We ran DFT (PBEsol) on Ga5AlP6 [C222] (+2.4% biaxial strain in the (001) plane, other dimensions held) and found that its total (electronic + ionic) dielectric constant is 12.9.